Q: What does r2SCAN+U give for Li2VCl4 [Cmmm]?
A: The pressure derivative of the band gap is -10.9 meV/GPa, the calculated ∂Eg/∂(ln V) is 0.29 eV, the calculated V(∂Eg^dir/∂V) is 0.28 eV, the volume dependence of the magnetic moment, ∂ln m/∂ln V is 0.03 and the bulk modulus under hydrostatic loading is 26.7 GPa.